r²SCAN gives 8H-zinc sulfide a theoretical electronic band gap of 2.72 eV. In the lab, it shows a band gap of 3.83 eV (8H).
a learned potential (on structures that it relaxed and DFT didn't) gives the magnesium nickel scandium oxide Mg10Ni5Sc4O21 (C2/m, #12) (ion: Cu, by: interstitial, directions: 1) a ML-potential diffusion barrier for interstitial copper along the most favourable path of 3.80 eV.